DFT results

HSE06 on r²SCAN geometries predicts that an O atom (bonded to 3 In and 1 Zn; 2.65 Å from the defect) at interstitial H (charge -1; as H on metal; nearest metals In at 2.0 Å, In at 2.0 Å, Zn at 2.4 Å, Zn at 2.9 Å and In at 3.1 Å) in amorphous InGaZnO4 with a low mass density of 5.53 g cm⁻³ (remark: such values missed their lab check; a learned potential made the glass; usually not the lowest form at this charge) has a quadrupole coupling C_Q of ¹⁷O of 2.05 MHz. r²SCAN predicts that Zn migration by the vacancy mechanism in Al3Sc (Pm-3m) (on Al's site, paired with a vacancy of Al) (remark: not checked against measurements) has a solute-vacancy binding energy (positive if they attract) of -0.04 eV.